monoclinic C8H11N9O5 (P21/m, #11) by r²SCAN+rVV10 → effective electron mass at 10° to the a direction 2.1 m_0, m_e* along b 3.7 m_0, electron effective mass m_e* at 10° from the (001) normal 5.4 m_0
rhombohedral MnNiTe3 (R-3, #148) by r²SCAN → atomic volume 23.8 Å³ per atom
Sc2SnSe4 (Cmcm) by r²SCAN → effective hole mass parallel to a 0.36 m_0, b-axis hole mass m_h,b 0.43 m_0, effective mass of holes in the c direction 1.8 m_0
Ti2Ni2Cu (P4/mbm) by r²SCAN → absolute value of the nuclear quadrupole coupling constant of nickel 21.5 MHz, position of the highest-frequency peak in the nickel NQR spectrum 10.9 MHz, V_zz(Cu) 3.95 ×10²¹ V/m², copper electric field gradient (EFG) asymmetry parameter 0.00, absolute value of the nuclear quadrupole coupling constant of copper 21.0 MHz, position of the highest-frequency peak in the copper NQR spectrum 10.5 MHz
La3NiGa5 (P-62m) by r²SCAN → worst-axis resistivity scaling figure of merit ρ_0 × λ 30.5 ×10⁻¹⁶ Ω m²
BaLa3Mg4 (Pmmm) by r²SCAN → real permittivity ε′ at 633 nm -5.6, ε_2 at 633 nm 15
tetragonal SnCa4Te5 (I4/mmm, #139) by r²SCAN+rVV10 → calculated smallest same-k valence-to-conduction gap with SOC 0.69 eV
rhombohedral SnTi4C2 (R-3m, #166) by r²SCAN → interband part of Im ε(ω) at a photon energy of 0.5 eV 52, interband part of Im ε(ω) at a photon energy of 0.75 eV 47, interband part of Im ε(ω) at a photon energy of 1 eV 36, interband part of Im ε(ω) at a photon energy of 1.25 eV 27, interband part of Im ε(ω) at a photon energy of 1.5 eV 21, interband part of Im ε(ω) at a photon energy of 2 eV 14
monoclinic SnCo2La2GeC (Cm, #8) by r²SCAN → V_zz(Sn) 11.9 ×10²¹ V/m², tin electric field gradient (EFG) asymmetry parameter 0.93, V_zz(Ge) 11.4 ×10²¹ V/m², germanium electric field gradient (EFG) asymmetry parameter 0.61, absolute value of the nuclear quadrupole coupling constant of germanium 54.0 MHz, position of the highest-frequency peak in the germanium NQR spectrum 8.73 MHz
tetragonal GaSr4P4 (P42/nmc, #137) by r²SCAN+rVV10 → orbital-resolved DOS at E_F for Sr 4d (eV⁻¹ per Sr atom) 0.17, orbital-resolved DOS at E_F for Ga 4s (eV⁻¹ per Ga atom) 0.001, orbital-resolved DOS at E_F for Ga 4p (eV⁻¹ per Ga atom) 0.005, orbital-resolved DOS at E_F for P 3p (eV⁻¹ per P atom) 1.07
monoclinic LaRbP2S6 (P21/c, #14) by r²SCAN+rVV10 → mean atoms-in-molecules (AIM) charge on Rb 0.84 e, mean atoms-in-molecules (AIM) charge on La 1.98 e, mean atoms-in-molecules (AIM) charge on P 1.39 e, mean atoms-in-molecules (AIM) charge on S -0.93 e
tetragonal CuC8H16S4I (I4, #79) by r²SCAN+rVV10 → m_e* (∥ ab) 1.7 m_0, c-axis electron effective mass 1.6 m_0